DFT results

| crystal | symmetry | system | method | remark | result |
|---|---|---|---|---|---|
| AlCo2InO8 | P-1, no. 2 | in the Ir2AlInO8 lattice | DFT-r2SCAN | - | net moment 0.33 μB per atom |
| PbS5Zn4 | I4/mmm, no. 139 | - | PET-OMat-S (machine-learned potential) | without LO-TO splitting | top optical phonon 304 cm⁻¹ |